Calculated properties

When the (101̄0) surface of Hf₆ZrTi₂ in P6/mmm (12.6-Å-thick slab) is calculated with HSE06 (remark: doubtful: it includes the strain energy of another functional's geometry), the surface energy is 2.20 J/m².
When Li2H6PtO6 in P-3 is calculated with HSEsol, the theoretical band gap is 4.51 eV.